Computed values

rhombohedral Li4Mg2PbSn (space group R-3m) by MS2 → DOS near EF (about ±0.4 eV) 0.224 states/eV per atom
Ba3Ca (space group P63/mmc), neutral Ba vacancy, 24-atom cell by GGA-PBE → DOS near EF (about ±0.4 eV) 1.773 states/eV per atom
trigonal ordered W0.5Mo0.5Al5 (space group P312), Al-site Si (site 5 of 5), 1 in 30 by GGA-PBEsol → DOS near EF (about ±0.4 eV) 0.208 states/eV per atom
orthorhombic Ti2TaVSi4 (space group Pmm2) by r²SCAN → DOS near EF (about ±0.4 eV) 0.504 states/eV per atom
orthorhombic Ag3In (space group Cmmm), neutral Ag self-interstitial, under +0.5% of biaxial strain in the (110) plane, 32-atom cell by r²SCAN → DOS near EF (about ±0.4 eV) 0.269 states/eV per atom
hexagonal AgAl4 (space group P-6m2) by GGA-PBE → DOS near EF (about ±0.4 eV) 0.357 states/eV per atom
hexagonal Cu3Sn (space group P6_3/mmc), neutral Sn monovacancy, 24-atom cell by LDA → DOS near EF (about ±0.4 eV) 0.290 states/eV per atom
orthorhombic SnSb (space group Immm) by r²SCAN → DOS near EF (about ±0.4 eV) 0.461 states/eV per atom